{"compound": "amorphous In-Ga-Zn-O (In:Ga:Zn = 1:1:2)", "system": "O atom (bonded to 3 In and 1 Ga; 3.31 Å from the defect) at an O vacancy holding two H (charge +2; as one H on metal and a hydroxyl; the missing O was bonded to 3 In and 1 Zn; nearest metals Zn at 1.9 Å, In at 2.0 Å, In at 2.3 Å, In at 2.9 Å and Zn at 3.7 Å)", "method": "DFT (r2SCAN)", "remark": "not checked against measurements; a learned potential made the glass; without the cell's charged background, about 0.2 eV higher per unit of positive charge; with the core hole its sign may differ", "initial-state O 1s core-level shift (CLS) from the mean O binding energy in the defect-free film [eV]": 0.62, "O 1s binding energy shift without final-state effects, relative to the same atom in the absence of the defect [eV]": -0.09}
{"compound": "L12 Zr3Al", "method": "optB88-vdW//rev-vdW-DF2", "remark": "not checked against measurements", "free energy of formation at 200 °C from harmonic phonons [eV atom⁻¹]": -0.294, "free energy of formation at 300 °C from harmonic phonons [eV atom⁻¹]": -0.291, "free energy of formation at 400 °C from harmonic phonons [eV atom⁻¹]": -0.287}
{"compound": "isolated slab with 7 metal-atom layers built from bulk ferroelectric Pca21 HfO2 in the (001) orientation", "system": "uncapped clean surfaces, c-axis polar, sides named for the polarization inherited from the bulk on cutting", "method": "r²SCAN+rVV10", "remark": "not checked against measurements", "ΔE_bulk of the parent phase relative to the m-phase (P21/c) [meV per cation]": 44.8}
{"compound": "hydroxylated β-Ga2O3(010), with 5.8 terminal OH and 5.8 bridging OH per nm², after replacing 5.8 OH per nm² by F", "system": "removal of one surface atom as GaF3(g), 1.37 nm² cell", "method": "r²SCAN+rVV10", "remark": "not checked against measurements; an upper bound", "removal energy of the most easily removed site found, with surface species providing any ligands [eV]": 5.32}
{"compound": "electron-induced heterolytic cleavage RuO3F2 → RuO3F⁺ + F⁻ in the gas phase", "method": "r²SCAN-D4//ωB97X-D3(BJ)", "remark": "not checked against measurements; the double hybrid and the other functionals disagree", "thermochemical threshold at 0 K [eV]": 9.08}
{"compound": "the aqueous equilibrium [Al(C10H12N2O8)]⁻ + H2O ⇌ [Al(C10H12N2O8)(OH)]²⁻ + H⁺", "system": "ligand, in any protonation state: ethylenediaminetetraacetate", "method": "LC-ωPBE-D3(BJ)/SMD//B3LYP-D4 with no outer waters and a literature proton hydration energy", "remark": "the same calculation in ωB97M-V/SMD missed its lab check; the method's mean absolute error on like measurements is 4.1 log units", "−log₁₀ K_a (T = 25 °C)": 15.0}
{"compound": "the 180° domain wall on (11-20) in R3c LiTaO3", "system": "the Y wall, at +2% biaxial strain across the polar axis", "method": "r²SCAN+rVV10", "remark": "not checked against measurements", "theoretical energy gap (of a single domain, on the supercell's k-mesh) [eV]": 4.33, "theoretical energy gap (with the walls, on the supercell's k-mesh) [eV]": 4.02, "ΔE_v (relative to single domain) [eV]": 0.04, "CBM relative to the single-domain CBM [eV]": -0.27}
{"compound": "MeNH2 adsorbed on bare TiN(100)", "system": "intact molecule, surface coverage 0.86 nm^-2", "method": "RPBE", "remark": "the program warned about an electronic state", "d_min(N_ads-Ti_surf) [Å]": 2.40}